Simulation summary

formula & symmetry & theory & density of states N(E) averaged over approximately E$_F$ ± 0.2 eV [states/eV per atom] & average v$_F$ [10⁵ m/s] \\
\hline
WTaC$_2$ & Pmm2, #25 & revTPSS & 0.608 & 3.754 \\